Simulation summary

r²SCAN+rVV10 gives a free-standing (110) film of 4 cation layers cut from rutile (P42/mnm) TiO2 (2×1 cell, with 4 H2O taken up on each face per 38 Å² cell) (remark: not checked against measurements) a mean bond length in cation layer 1 (counted from the surface, mean of both faces) of 1.949 Å and a mean bond length in cation layer 2 (counted from the surface, mean of both faces) of 1.952 Å.

r²SCAN+rVV10 predicts that a free-standing (001) film of 6 cation layers cut from monoclinic (P21/c) HfO2 (with 2 × (O added as a peroxide) on each face per 26 Å² cell) (remark: not checked against measurements) has a mean bond length in cation layer 1 (counted from the surface, mean of both faces) of 2.102 Å, a mean bond length in cation layer 2 (counted from the surface, mean of both faces) of 2.120 Å and a mean bond length in cation layer 3 (counted from the surface, mean of both faces) of 2.122 Å.

r²SCAN+rVV10 predicts that a polar o-phase (Pca21) Hf0.5Zr0.5O2 (011) film with 8 layers of metal ions and vacuum on both sides (polarization along the c axis, alternating Hf/Zr layers, coverage of 3 HF per 37 Å² on each surface) (remark: not checked against measurements) has a mean bond length in cation layer 1 (counted from the polarization's positive face) of 2.091 Å, a mean bond length in cation layer 2 (counted from the polarization's positive face) of 2.130 Å, a mean bond length in cation layer 3 (counted from the polarization's positive face) of 2.129 Å, a mean bond length in cation layer 4 (counted from the polarization's positive face) of 2.128 Å, a mean bond length in cation layer 5 (counted from the polarization's positive face) of 2.121 Å and a mean bond length in cation layer 6 (counted from the polarization's positive face) of 2.130 Å.

r²SCAN+rVV10 gives a free-standing (001) film of 8 cation layers cut from polar orthorhombic (Pca21) ZrO2 (polar axis c, with 2 H2O taken up on each face and 1 × (H⁺ taken off on the positive face and H⁺ added on the negative face) per 27 Å² cell) (remark: not checked against measurements) a mean bond length in cation layer 1 (counted from the polarization's positive face) of 2.147 Å, a mean bond length in cation layer 2 (counted from the polarization's positive face) of 2.150 Å, a mean bond length in cation layer 3 (counted from the polarization's positive face) of 2.149 Å, a mean bond length in cation layer 4 (counted from the polarization's positive face) of 2.149 Å, a mean bond length in cation layer 5 (counted from the polarization's positive face) of 2.148 Å and a mean bond length in cation layer 6 (counted from the polarization's positive face) of 2.147 Å.

r²SCAN+rVV10 gives a free-standing (100) film of 6 cation layers cut from body-centred tetragonal (P42/mnm) ZnO (hkl relative to a 5.5 Å × 5.5 Å × 3.3 Å cell, unpassivated) (remark: not checked against measurements) a mean bond length in cation layer 1 (counted from the surface, mean of both faces) of 1.918 Å, a mean bond length in cation layer 2 (counted from the surface, mean of both faces) of 1.961 Å and a mean bond length in cation layer 3 (counted from the surface, mean of both faces) of 1.965 Å.